DFT results

CdZn3Se3Te [No. 8] (uniaxially strained by +1.5% along [001]) was studied in hybrid DFT (HSE06), where its maximum distance from Te to its first-shell neighbors equals 2.747 Å and its ⟨ε⊥⟩ equals -0.442 %.

Within DFT (r2SCAN), Sr3Ti2ZrO9 [No. 164] is found to have a minimum optical phonon frequency ω_min at the Γ point (imaginary modes negative) of 43.82 cm^-1, an orientationally averaged electronic relative permittivity εr,∞ of 5.059, a n∞ (orientational average) of 2.249 and a linear birefringence (e-ray index minus o-ray index) of -0.003.